MoWNb$_{3}$ in C2/m; DFT-r2SCAN; permittivity at 633 nm (ε1): -3.5; permittivity at 633 nm (ε2): 25